Calculated properties

According to r²SCAN, the (11-20) rhombohedral MgSc2Pd4Sn surface (space group R-3m) (11.4 Å film) has a γ_surf of 1.25 J m-2.